DFT results

AlH(CH3)2Cl* + NiCl* → Al(CH3)2Cl* + NiHCl* step on the (10-11) surface of Ni2Al3 with Al termination by r2SCAN+rVV10//rev-vdW-DF2 (remark: this method puts whole depositions too far uphill) -> ΔEr (each adsorbed species calculated separately) -0.09 eV
the reaction CH3OH* → CH3O* + H* on Rh(111) precovered with 1.3 hfac per nm², 1.57 nm² cell, hfac: hexafluoroacetylacetonate by RPBE//rev-vdW-DF2 (remark: not checked against measurements) -> ΔEr (each adsorbed species calculated separately) 0.26 eV
bond-breaking step N2H4* → NH2NH* + H* on chlorine-precovered molybdenum (321), 7.2 Cl nm⁻², 1.11 nm² cell by r2SCAN+rVV10//rev-vdW-DF2 (remark: not checked against measurements) -> ΔEr (each adsorbed species calculated separately) -0.63 eV
La2Si2O7 glass, reaction Si-O + HF → Si-F + H-O of one molecule with one Si-O bond, at one 1.61 Å bond picked as typical, with the attacked Si bonded to 4 O, and the leaving O to 1 Si and 3 La at angles of 94°, 96° and 145° to the bond by r2SCAN on r2SCAN+rVV10 geometries (remark: the same calculation in r2SCAN+rVV10 missed its lab check on reaction energies; a learned potential made the glass; other bonds change too; the search is unsure in glasses with a metal; the attacked bond doesn't fully break) -> energy of reaction from the separated gas molecule and glass, negative when energetically favored 0.65 eV
the reaction ZrI4* + Al* → ZrI3* + AlI* on Al-terminated D023-ZrAl3(110) by optB88-vdW//rev-vdW-DF2 (remark: this method puts whole depositions too far uphill) -> ΔEr (each adsorbed species calculated separately) 0.48 eV
NH2/H-terminated AlN(10-10) (one NH2 per surface Al, one H per surface N), reaction N-H* + Ti(NMe2)4 → N-Ti(NMe2)3* + HNMe2 (first ligand exchange), 0.93 nm² cell by HSE06-D3(BJ)//r2SCAN+rVV10 (remark: not checked against measurements; other bonds change too) -> net energy change from isolated reactants to isolated products 0.33 eV, energy of reaction with all products still adsorbed, relative to the isolated reactants -0.37 eV, energy change on desorption of the product molecule (adsorbed → gas) 0.70 eV
reaction Ni(iPr-dad)2* → Ni(CH3CH(CH2)NCHCHNCH(CH3)CH3)(iPr-dad)* + H* on Al-terminated NiAl(100), iPr-dad: 1,4-diisopropyl-1,4-diazabutadiene by rev-vdW-DF2 (remark: this method puts whole depositions too far uphill) -> ΔEr (each adsorbed species calculated separately) -4.15 eV
reaction between surface-bound TiI4 and Si that leaves TiI3 and SiI adsorbed on a Ti5Si3(0001) surface terminated by both silicon and titanium by RPBE//rev-vdW-DF2 (remark: this method puts whole depositions too far uphill; the program warned about an electronic state) -> ΔEr (each adsorbed species calculated separately) -1.14 eV